Calculated properties

| compound | space group | system | functional | remark | result |
|---|---|---|---|---|---|
| amorphous 2:1:3 indium-gallium-zinc oxide | - | Ga atom (bonded to 4 O; 3.76 Å from the defect) at an O vacancy (charge 0; the missing O was bonded to 2 In and 2 Zn; nearest metals In at 1.3 Å, Zn at 2.1 Å, In at 2.4 Å, Zn at 3.1 Å and Zn at 3.1 Å) | r²SCAN | not checked against measurements; a learned potential made the glass; with the core hole its sign may differ | initial-state gallium 1s core-electron binding energy minus its mean value in the film without defects -0.21 eV; initial-state contribution to the Ga 1s binding energy shift, referenced to the same atom with no defect present -0.10 eV |
| the gas-phase dissociative ionization e⁻ + TaCl3(OiPr)2 → TaCl2(OiPr)2 + Cl⁺ + 2 e⁻ | - | - | PBE0-D3(BJ)//ωB97X-D3(BJ) | not checked against measurements | thermodynamic threshold (T = 0 K) 17.18 eV |
| α-cristobalite SiO<sub>2</sub>(101) surface with 4.9 single silanol groups per nm² | - | band of the symmetric Si-C stretch of CH3 bonded to Si (mixed with the symmetric Si-O stretch of O bonded to two Si; one mode per cell) at the reacting site before the step O-SiMe3* + HfCl4 → O-HfCl3* + SiMe3Cl (earlier: SiMe3(NMe2) binds at O-H and loses NMe2 as HNMe2), supercell cross-section 1.6 nm² | r2SCAN+rVV10 | not checked against measurements; less sure, as it couples to atoms that were held | absolute IR intensity A per cell (E-field perpendicular to the surface) 5.8 km/mol |
| ZB indium monophosphide | - | V<sub>P</sub>–C<sub>P</sub> pair, charge +1, spin 1/2, about Cs symmetry, nucleus: C with 4 In at 2.17 to 2.26 Å, part of the defect, 6.62 Å from the atom with the most spin | PBEsol on HSE06 geometries | this charge is never the stable one | isotropic ¹³C hyperfine coupling constant 0.95 MHz; anisotropic ¹³C HFC A<sub>aniso</sub> (A∥ = A<sub>iso</sub> + 2A_aniso) 0.63 MHz; spin density integrated over the atom's Voronoi cell 0.006 electrons |
| Ni2Al3 | P-3m1 | Cl trapped at a vacancy of Ni | PBEsol on rescaled r2SCAN geometries | not checked against measurements; the lowest interstitial has a host atom off its site, which may take a high barrier to reach; in the undisturbed crystal it would dissolve less, bind to vacancies much more strongly and perhaps move faster | log₁₀ c<sub>v</sub> for 50% Cl trapping at 100 °C (c<sub>v</sub> in vacancies per host atom) -17.5; log₁₀ c<sub>v</sub> for 50% Cl trapping at 400 °C (c<sub>v</sub> in vacancies per host atom) -9.6; log₁₀ c<sub>v</sub> for 50% Cl trapping at 800 °C (c<sub>v</sub> in vacancies per host atom) -5.9 |
| gaseous Zr(OMe)4(SMe2)⁻ | - | doublet, anion of: (dimethyl sulfide)tetramethoxozirconium | ωB97X-D3(BJ) | more diffuse functions might bind the anion more; the ion is at best metastable | θ<sub>max</sub>(O–Zr–S) 166 ° |
| gas-phase dissociative ionization e⁻ + LaCp2H → LaCp2⁺ + H + 2 e⁻ | - | - | ωB97M-V//ωB97X-D3(BJ) | not checked against measurements | thermodynamic threshold (T = 0 K) 7.54 eV |
| amorphous 3:2:1 indium-gallium-zinc oxide | - | O atom (bonded to 2 In and 2 Zn; 3.71 Å from the defect) at an O vacancy holding one H (charge -1; as H on metal; the missing O was bonded to 2 In, 1 Ga and 1 Zn; nearest metals Ga at 1.9 Å, Zn at 2.1 Å, In at 2.2 Å, In at 2.4 Å and In at 3.6 Å) | r²SCAN | not checked against measurements; a learned potential made the glass; it may ionize in a larger cell; metals trap two of the electrons, and in HSE06 such forms are almost never as stable as charge +1; without the cell's charged background, about 0.2 eV higher per unit of positive charge; with the core hole its sign may differ | initial-state oxygen 1s core-electron binding energy minus its mean value in the film without defects 0.03 eV; initial-state contribution to the O 1s binding energy shift, referenced to the same atom with no defect present -0.02 eV |
| reactant complex of the gas-phase protolysis CuI + CH3CH(CH3)OH → Cu(CH3CH(CH3)O) + HI | - | 2S+1 = 1 | ωB97X-D3(BJ) | - | entropy minus the summed entropies of the isolated reactants, all at 1 bar and 298 K -147.5 J/(mol K); Hirshfeld group charge Q of the atoms originating from the first reactant -0.22 e |
| CH<sub>3</sub>CH(CH<sub>3</sub>)NCHCH<sub>3</sub>* dissociation to CH<sub>3</sub>CH(CH<sub>3</sub>)NCCH<sub>3</sub>* + H* on the CoSi<sub>2</sub>(110) surface exposing both Co and Si | - | - | rev-vdW-DF2 | this method missed its lab check | E<sub>a</sub> from the adsorbed reactant 0.47 eV; saddle-point energy with respect to the gaseous reactant -1.22 eV |
| molybdenum hemicarbide | Pbcn | point defect Ca<sub>Mo</sub> | PBEsol on r2SCAN geometries | not checked against measurements | defect formation energy of dissolved Ca, chemical potentials fixed by bulk Ca and bulk Mo 1.84 eV |
| the reaction TiBr4* → TiBr3* + Br* on Si-terminated C54-TiSi2(111) precovered with 8.8 CH3 per nm² | - | 1.36 nm² cell | harmonic transition-state theory on RPBE//rev-vdW-DF2 | the surface itself rearranges; the layer rearranges into a higher form than its reference, and a lower one may exist; may include a further rebuilding of the surface; may be too fast, as any rise to the separated fragments isn't counted; the reactant is unbound in this method, so this means little | log10 of the forward rate constant in s⁻¹ at 200 °C -13.5; log10 of the forward rate constant in s⁻¹ at 300 °C -9.1; log10 of the forward rate constant in s⁻¹ at 400 °C -6.0 |